hydroxylated α-Al2O3(0001) slab carrying 15.3 bridging OH groups per square nanometer of surface, surface O atom (bonded to H and 2 Al, and to Ga of the adsorbate; donating 2 H bonds to O; 0.1 Å above the adsorbate-free surface's top heavy atom) beside the adsorbed product of the step O-H* + GaMe3 → O-GaMe2* + CH4, coverage 0.73 per nm²; r2SCAN ΔSCF on r2SCAN+rVV10 geometries (remark: its lab check passed, but had no case like this; the product may have lower forms); final-state contribution to the O 1s core-level shift relative to the substrate peak 0.44 eV
hydroxylated (0001) slab of wurtzite ZnO (bridging OH: 5.6 nm⁻²), O atom (bonded to H and C, and to Zn of the surface; donating an H bond to O) of intact adsorbed hexafluoroacetylacetone (enol), coverage 0.92 per nm²; r2SCAN ΔSCF on r2SCAN+rVV10 geometries (remark: its lab check passed, but had no case like this; the slab has an unscreened polarization field; a bond of the surface opens); final-state contribution to the O 1s core-level shift relative to the substrate peak 1.16 eV